Simulation summary

Q: What does DFT (PBEsol) give for W<sub>2</sub>MoSi<sub>6</sub> (Fmmm) (-0.75% uniaxial strain parallel to [001]) (remark: doubtful)?
A: The density of states within about 0.2 eV of the Fermi level is 0.081 states/eV per atom.